First-principles data

| crystal | case | functional | remark | r‡(F-F), bond cleaved in the reaction [angstrom] | lower bound on the imaginary frequency of the first-order saddle point [cm⁻¹] |
|---|---|---|---|---|---|
| Si0.5Ge0.5(100)-(2×1), with one F on each dimer atom | etch step F2(g) → F (on its neighbour Si and a further Si) + F (on its neighbour Si), with the surface's Si-Si parted (the first reaction of F2 near the Ge-Si dimer bond of (*Si)2(*SiF)GeF), at a site where one Ge atom starts bonded to F at 1.74, Si at 2.40, Si at 2.41, Si at 2.46 Å, 1.22 nm² cell | r²SCAN+rVV10 | one random arrangement of the alloy; the saddle may be that of another motion | 1.42 | 117 |